DFT results

low-cristobalite SiO2(101) carrying 4.9 single silanol (≡Si–OH) sites per nm², etch step (*O)SiF(CH3)2 + HCl(g) → *OH + SiClF(CH3)2(g) (HCl breaking the last Si-O back bond), supercell cross-section 1.63 nm²
functional: HSE06-D3(BJ)//r2SCAN+rVV10
remark: r2SCAN+rVV10 missed its lab check on barriers
activation energy from the adsorbed state: 1.25 eV
E_TS (relative to separated reactants): 0.84 eV
E(TS) − E(adsorbed products): 0.88 eV

clean m-HfO2(001), O atom (bonded to C and Si; one of 2 alike) of intact adsorbed Si(OEt)4, surface coverage 0.95 nm⁻²
functional: HSE06 ΔSCF on r2SCAN+rVV10 geometries
remark: not checked against measurements; the surface is metastable, as it has a lower form; partly dissociated, with a bond stretched by over 18%; at best metastable, as a reacted form is lower
shift in oxygen 1s binding energy from that of oxygen bonded to carbon and silicon in tetraethoxysilane vapour: 0.09 eV

GaP (gallium phosphide), Mg_Ga–Mg_Ga, charge -1, spin 1/2, about C2v symmetry, nucleus: Ga with 4 P at 2.35 to 2.37 Å, 5.97 Å from the atom with the most spin, mean of 2 alike
functional: PBEsol on HSE06 geometries
remark: probably depends on the cell's size; rough, as it's sensitive to the k-mesh; the isotropic part lacks core polarization
A_iso(⁶⁹Ga): -4.71 MHz
dipolar hyperfine coupling T(⁶⁹Ga) (A∥ = A_iso + 2T): 3.53 MHz

amorphous In-Ga-Zn oxide (In:Ga:Zn = 3:1:1), In atom (with a share of the trapped electrons; neighbours O at 2.23, 2.25, 2.28, 2.28 and 2.39 Å; nearest metal Ga at 2.65 Å; 2.62 Å from the defect) at interstitial H (charge -1; as a hydroxyl; nearest metals Ga at 2.4 Å, In at 2.5 Å, In at 2.6 Å, Ga at 2.9 Å and In at 3.1 Å)
functional: DFT-r2SCAN
remark: not checked against measurements; a learned potential made the glass; it may ionize in a larger cell; metals trap two of the electrons, and in HSE06 such forms are almost never as stable as charge +1; includes a lasting rearrangement of the glass; without the cell's charged background, about 0.2 eV higher per unit of positive charge; with the core hole its sign may differ
In 1s BE shift (initial state only) vs. mean In BE of the defect-free film: 0.13 eV
initial-state In 1s core-level shift (CLS) from the same atom's binding energy in the pristine structure: 0.33 eV